First-principles data

InNaS₂ (I-42d) by r2SCAN's bands fitted to HSE06's (with spin-orbit coupling) -> Eg of the adopted band structure in HSE06 with spin-orbit interaction 3.02 eV
Ba4In6O13 (Iba2) by HSEsol -> theoretical band gap Eg 1.7 eV
InV₂ (I4/mmm) by r2SCAN+rVV10 -> shear modulus 74 GPa, modulus of elasticity 175 GPa
InMg₂CuSe₄(211) slab (I-42m) by r2SCAN -> E_surf 0.6 J/m2
NpBi3 (I4/mmm) by r2SCAN -> net magnetization 0.0 Bohr magnetons per atom
lithium borocarbide (LiBC) (P6₃/mmc) by Boltzmann equation in r2SCAN+rVV10 -> fractional contribution of intermode tunnelling to κph at T = 300 K from the phonon Boltzmann equation in r2SCAN 0.36 %, ratio of largest to smallest principal lattice thermal conductivity at 300 K from the phonon Boltzmann equation at the r²SCAN level 4.74, smallest principal value of the lattice thermal conductivity tensor at 300 K from the Boltzmann transport equation with r²SCAN 27.99 W/(m K), ⟨Γ/ω⟩ (phonon BTE, r2SCAN, 300 K) 0.66 %, average lattice thermal conductivity at 300 K from the Boltzmann transport equation with r2SCAN 97.80 W/(m K), average κ_lat (r2SCAN+vdW, 300 K, grain size 20 nm) 28.52 W/(m K)
Al₂Ag₅Mg (Immm) by r2SCAN -> ρ 6.95 g/cc, energy above the convex hull of competing phases 117 meV atom⁻¹, DOS(EF) 0.32 per eV per atom
MoTe₄Br (P-1) by r2SCAN+rVV10 -> formation energy per atom -0.3 eV per atom
Bi₃Ir (Pnma) by LDA -> formation energy per atom 0.0 eV per atom
NbZrN(111) slab (P4/nmm) by r2SCAN -> E_surf 2.3 J/m2
lithium triniobate (LiNb₃O₈) (P2₁/c) by r2SCAN -> bulk elastic modulus 106 GPa
Ag₅Mg(111) slab (Cmmm) by r2SCAN -> work function 4.1 eV
Cr₂SiO₅ (I4₁/amd) by HSE06 -> theoretical smallest valence-to-conduction band separation at the same k-point 4.91 eV
pyrochlore Y2Ge2O7 (Fd-3m) by HSE06 -> net magnetization 0.0 Bohr magnetons per atom
orthorhombic lanthanum scandium oxide (Pnma) by AMSET (on r2SCAN's bands) -> photodiode electron mobility μn 14.2 cm² V⁻¹ s⁻¹, hole mobility in the photodiode 4.5 cm² V⁻¹ s⁻¹
Zn4SeS3 (P-43m) by r2SCAN -> electronic dielectric permittivity εel (r2SCAN meta-GGA) 5.66
MgCu₂SiSe₃S (Cm) by r2SCAN -> bulk elastic modulus 70 GPa
Ba2TiOF6 (Cc) by a learned potential, harmonic, on a structure that the potential relaxed and DFT didn't -> frequency of the softest zone-centre optic mode with a machine-learning interatomic potential (negative when imaginary) 67 cm-1, highest zone-centre mode wavenumber from an ML force field neglecting LO/TO splitting 962 cm-1, lowest vibrational wavenumber among modes that double the unit cell (machine-learned force field, negative when imaginary) 43 cm-1, largest imaginary phonon frequency from a machine-learning potential (given as negative, 0 if none) 0 cm-1, MLIP maximum phonon frequency 968 cm-1, ⟨ωph⟩ (ML potential) 262 cm-1
zincblende beryllium sulphide by Boltzmann equation in r2SCAN -> fractional contribution of intermode tunnelling to κph at T = 300 K from the phonon Boltzmann equation in r2SCAN 0.00 %, ratio of largest to smallest principal lattice thermal conductivity at 300 K from the phonon Boltzmann equation at the r²SCAN level 1.00, smallest principal value of the lattice thermal conductivity tensor at 300 K from the Boltzmann transport equation with r²SCAN 150.09 W/(m K), ⟨Γ/ω⟩ (phonon BTE, r2SCAN, 300 K) 0.30 %, Tr(κL)/3 (r2SCAN, T = 300 K) 150.1 W/(m K)
Zr₂CN (R-3m) by r2SCAN -> energy width of the hyperbolic regime 0.00 eV, C* (CIE L*C*h) 25, L* 53, CIELAB red–green component 24, yellowness (b*) -2, smallest principal value of ħω_p 6.49 eV
Hg3ZrS2Cl6 (P21/c) by AMSET (on r2SCAN's bands) -> photodiode electron mobility μn 2.9 cm² V⁻¹ s⁻¹, hole mobility in the photodiode 0.8 cm² V⁻¹ s⁻¹
monoclinic dibarium titanate by DD-r2SCANH with spin-orbit coupling -> DD-r2SCANH minimum direct gap minus fundamental gap 0.15 eV
CdBeS2 (I-42d) by r2SCAN -> net magnetization 0.0 Bohr magnetons per atom
orthorhombic bismuth calcium niobate by DD-r2SCANH with spin-orbit coupling -> theoretical band gap Eg 4.4 eV [expt.: band gap = 3.46 eV (orthorhombic)]
Pd₁₂ULi₆ (R-3) by r2SCAN, with independent particles -> Im(ñ) of the film at 248 nm 2.27, Re(ñ) of the film at 248 nm 1.27
Zr₅ScN₆ (C2/m) by r2SCAN -> formation energy per atom -2.0 eV per atom
Ag₄BaGe₂ (Cmmm) by r2SCAN -> formation energy per atom -0.2 eV per atom
Sr3Ga2O6 (I4/mmm) by r2SCAN -> lattice thermal conductivity along the a axis at 300 K from the Boltzmann transport equation with r2SCAN 6.23 W/(m K), lattice thermal conductivity along the b axis at 300 K (BTE, r2SCAN) 6.23 W/(m K), κph ∥ c (300 K, BTE, r2SCAN) 4.52 W/(m K), Λ50 at 300 K (phonon BTE, r2SCAN) 16.9 nm, Tr(κL)/3 of the isotopically pure material at 300 K (BTE, r2SCAN functional) 5.67 W/(m K), relative weight of four-phonon processes in the scattering of heat-conducting phonons at 300 K (r2SCAN Boltzmann transport) 7.0 %
Li4BiFeTe2O12 (P1) by harmonic phonons (r2SCAN, with PBEsol+U's Born charges) -> E_ZPE (r2SCAN) 70.6 meV atom⁻¹, highest r2SCAN phonon frequency 762 cm-1, lowest r2SCAN vibrational frequency among modes that double the unit cell (negative for an imaginary mode) 60 cm-1, first phonon band gap edge ratio from r2SCAN (upper/lower, 1 when there is no gap) 1.05, CV per unit volume at 298 K (r²SCAN, harmonic) 2.967 MJ/(m³·K)
VAl₂O₅ (Pnnm) by r2SCAN -> cell volume per atom 12 Å³/atom
HgCuSeI (Pna2₁) by r2SCAN+rVV10 -> dn_avg/dP 8.12 10⁻³ per GPa, maximum stress-optic coefficient 43.9 per TPa, highest AO figure of merit for longitudinal acoustic waves 23.80 10⁻¹⁵ s³/kg, maximum Brillouin figure of merit n⁷p²/(ρv) 461.8 10⁻⁹ m² s/kg
Ca2ScNbO6 (P21/c), (11-1) surface by r2SCAN -> E_surf 1.3 J/m2